{"formula": "B in place of Si at the interface of SiO2 on Si(111), abrupt model", "case": "1.95×10¹⁴ per cm²", "xc": "r²SCAN", "remark": "an idealized interface; this method failed its lab check", "segregation energy (from the interior of Si) [eV]": -0.43}
{"formula": "P_Si at the C49-TiSi₂(131)/Si(111) interface", "case": "1.3·10¹⁴ at./cm²", "xc": "r²SCAN", "remark": "the reference site may not be converged; an idealized interface; this method failed its lab check", "segregation energy (from the interior of Si) [eV]": -1.23, "segregation energy (from the interior of C49-TiSi2) [eV]": -0.93, "partition energy (inside C49-TiSi2 less inside Si) [eV]": -0.31}
{"formula": "W in place of Ni at the interface of NiGe(101) on Ge(111)", "case": "1.79×10¹⁴ per cm²", "xc": "r²SCAN", "remark": "an idealized interface; this method failed its lab check", "segregation energy (from the interior of NiGe) [eV]": -0.61, "shift of the electron barrier (doped less clean) [eV]": 0.05}
{"formula": "NiSi₀.₅Ge₀.₅(010)/Si₀.₅Ge₀.₅(001) interface with interstitial F", "case": "1.62·10¹⁴ at./cm²", "xc": "HSE06", "remark": "another sort of site lies lower; a nearly equal site gives another shift; a lone dopant may differ; an idealized interface; the same calculation in r2SCAN failed its lab check", "segregation energy (from the interior of Si0.5Ge0.5) [eV]": -1.12, "segregation energy (from the interior of NiSi0.5Ge0.5) [eV]": -2.34, "partition energy (inside NiSi0.5Ge0.5 less inside Si0.5Ge0.5) [eV]": 1.21, "shift of the electron barrier (doped less clean) [eV]": 0.05}
{"formula": "Al_Ge or Al_Si at the SiO₂/Si₀.₅Ge₀.₅(001) interface", "case": "1.62·10¹⁴ at./cm²", "xc": "HSE06", "remark": "an idealized interface; this method failed its lab check", "segregation energy (from the interior of Si0.5Ge0.5) [eV]": -0.93}
{"formula": "arsenic replacing germanium or silicon at the interface of Si₀.₅Ge₀.₅ grown on (001)-oriented germanium", "case": "1.55·10¹⁴ at./cm²", "xc": "HSE06", "remark": "the alloy is an ordered stand-in", "segregation energy (from the interior of Ge) [eV]": -0.15, "segregation energy (from the interior of Si0.5Ge0.5) [eV]": 0.06, "partition energy (inside Si0.5Ge0.5 less inside Ge) [eV]": -0.20}
{"formula": "Co-for-Ni substitution at the NiSi/Si interface, NiSi(001) ∥ Si(001)", "case": "0.56·10¹⁴ at./cm²", "xc": "r²SCAN", "remark": "the contact is strongly strained; an idealized interface; this method failed its lab check", "segregation energy (from the interior of NiSi) [eV]": 0.07}
{"formula": "Ge substituting for Si at the NiSi₂(001)/Si(001) interface", "case": "1.69·10¹⁴ at./cm²", "xc": "HSE06", "remark": "an idealized interface; the same calculation in r2SCAN failed its lab check", "segregation energy (from the interior of Si) [eV]": 0.00, "segregation energy (from the interior of NiSi2) [eV]": -0.48, "partition energy (inside NiSi2 less inside Si) [eV]": 0.47, "shift of the electron barrier (doped less clean) [eV]": -0.01}
{"formula": "O_i at the Si/Si₀.₇₅Ge₀.₂₅(001) heterointerface", "case": "1.66·10¹⁴ at./cm²", "xc": "HSE06", "remark": "the alloy is an ordered stand-in; a nearly equal site gives another shift", "segregation energy (from the interior of Si0.75Ge0.25) [eV]": 0.01, "segregation energy (from the interior of Si) [eV]": -0.03, "partition energy (inside Si less inside Si0.75Ge0.25) [eV]": 0.05, "shift of the band offsets (Si less Si0.75Ge0.25) [eV]": -0.07}
{"formula": "beryllium occupying Ge or Si lattice sites at the interface of Si₀.₅Ge₀.₅ on (001)-oriented silicon", "case": "0.84·10¹⁴ at./cm²", "xc": "r²SCAN", "remark": "the alloy is an ordered stand-in", "segregation energy (from the interior of Si) [eV]": -0.56, "segregation energy (from the interior of Si0.5Ge0.5) [eV]": 0.12}
{"formula": "Sn substituting for Si at the CoSi₂(110)/Si(110) interface", "case": "0.8·10¹⁴ at./cm²", "xc": "r²SCAN", "remark": "the contact is strongly strained; an idealized interface; this method failed its lab check", "segregation energy (from the interior of Si) [eV]": -0.16, "segregation energy (from the interior of CoSi2) [eV]": -1.06}
{"formula": "La_Ti substitutional defect at the Ti₃SiC₂(0001)//4H-SiC(0001) interface", "case": "0.76·10¹⁴ at./cm²", "xc": "r²SCAN", "remark": "an idealized interface; this method failed its lab check on Si and Ge", "segregation energy (from the interior of Ti3SiC2) [eV]": 2.69, "shift of the electron barrier (doped less clean) [eV]": 0.14}
{"formula": "B_Ga or B_In at the In₀.₂₅Ga₀.₇₅As/GaAs(001) interface", "case": "1.56·10¹⁴ at./cm²", "xc": "r²SCAN", "segregation energy (from the interior of GaAs) [eV]": -0.08, "segregation energy (from the interior of In0.25Ga0.75As) [eV]": 0.00, "partition energy (inside In0.25Ga0.75As less inside GaAs) [eV]": -0.08, "shift of the band offsets (In0.25Ga0.75As less GaAs) [eV]": 0.00}
{"formula": "Ga_Si at the CoSi₂/Si(001) interface with 0.5 ML Co", "case": "1.69·10¹⁴ at./cm²", "xc": "r²SCAN", "remark": "the contact is strongly strained; an idealized interface; this method failed its lab check", "segregation energy (from the interior of Si) [eV]": -0.69, "segregation energy (from the interior of CoSi2) [eV]": -0.56, "partition energy (inside CoSi2 less inside Si) [eV]": -0.12}
{"formula": "Te in place of As at the interface of AlAs on GaAs(001)", "case": "0.78×10¹⁴ per cm²", "xc": "r²SCAN", "segregation energy (from the interior of GaAs) [eV]": 0.05, "segregation energy (from the interior of AlAs) [eV]": -0.05}
{"formula": "In₀.₂₅Ga₀.₇₅N/GaN(0001) heterostructure with an interfacial N atom replaced by Sb", "case": "2.85·10¹⁴ at./cm²", "xc": "r²SCAN", "segregation energy (from the interior of GaN) [eV]": -0.64, "segregation energy (from the interior of In0.25Ga0.75N) [eV]": -0.14, "partition energy (inside In0.25Ga0.75N less inside GaN) [eV]": -0.50}
{"formula": "Sc_Ti substitutional defect at the Ti₃SiC₂(0001)//4H-SiC(0001) interface", "case": "3.05·10¹⁴ at./cm²", "xc": "HSE06", "remark": "an idealized interface; the same calculation in r2SCAN failed its lab check on Si and Ge", "segregation energy (from the interior of Ti3SiC2) [eV]": 0.10, "shift of the electron barrier (doped less clean) [eV]": 0.13}
{"formula": "N in place of Si at the interface of SiO2 on Si(001), abrupt model", "case": "1.69×10¹⁴ per cm²", "xc": "HSE06", "remark": "another sort of site lies lower; a lone dopant may differ; an idealized interface; this method failed its lab check", "segregation energy (from the interior of Si) [eV]": -1.06, "potential step from the dopant (rise of SiO2's bands against Si's) [eV]": -0.09}
{"formula": "zinc replacing germanium or silicon at the interface of Si₀.₅Ge₀.₅ grown on (001)-oriented germanium", "case": "1.55·10¹⁴ at./cm²", "xc": "HSE06", "remark": "the alloy is an ordered stand-in", "segregation energy (from the interior of Ge) [eV]": 0.05, "segregation energy (from the interior of Si0.5Ge0.5) [eV]": -0.38, "partition energy (inside Si0.5Ge0.5 less inside Ge) [eV]": 0.43}
{"formula": "Co in place of Ni at the interface of NiSi2(001) on Si(001)", "case": "1.69×10¹⁴ per cm²", "xc": "HSE06", "remark": "an idealized interface; the same calculation in r2SCAN failed its lab check", "segregation energy (from the interior of NiSi2) [eV]": 0.17, "shift of the electron barrier (doped less clean) [eV]": 0.00}
{"formula": "substitutional B on the Ge site at the GeO₂/Ge(111) interface", "case": "1.79·10¹⁴ at./cm²", "xc": "r²SCAN", "remark": "an idealized interface; this method failed its lab check", "segregation energy (from the interior of Ge) [eV]": -1.86}
{"formula": "substitutional Ga on the Si site at the CaF₂/Si(111) interface", "case": "0.49·10¹⁴ at./cm²", "xc": "r²SCAN", "remark": "a nearly equal site gives another shift; an idealized interface; this method failed its lab check", "segregation energy (from the interior of Si) [eV]": -0.10}
{"formula": "Mg impurity on the Ga site at the Au(001)/GaAs(001) interface", "case": "0.78·10¹⁴ at./cm²", "xc": "r²SCAN", "remark": "an idealized interface; this method failed its lab check on Si and Ge", "segregation energy (from the interior of GaAs) [eV]": -0.77, "shift of the electron barrier (doped less clean) [eV]": 0.04}
{"formula": "C_As or C_P at the In₀.₅Ga₀.₅As/InP(001) interface", "case": "1.43·10¹⁴ at./cm²", "xc": "HSE06", "segregation energy (from the interior of InP) [eV]": -0.26, "segregation energy (from the interior of In0.5Ga0.5As) [eV]": 0.09, "partition energy (inside In0.5Ga0.5As less inside InP) [eV]": -0.35}